Calculated properties

CdRh2Te in No. 129 was studied in r²SCAN, where its density equals 8.75 g/cm³, its energy above competing phases equals 39 meV/atom, its cohesive energy equals 3.80 eV/atom and its states at Fermi level equals 0.28 per eV per atom. Within r2SCAN+rVV10, CdBr2 in No. 164 is found to have an energy of formation of -1.05 eV/atom. Measurements on CdBr2 (C19, R-3m) find a formation enthalpy of -314.3 kJ/mol, or -1.086 eV/atom (298 K). Within r²SCAN, IrThGe2 in No. 63 is found to have a volume of 20.1 Å³/atom. Ga2SbP in I-42d (gap: HSE06, wavelength: 589, thickness: 500) was studied in an independent-particle absorption spectrum (r2SCAN+rVV10, shifted to HSE06's gap), where its theoretical height of the onset of absorption above the band gap equals 0.22 eV, its refractive index at 589 nm equals 4.01 and its birefringence at 589 nm equals 0.005.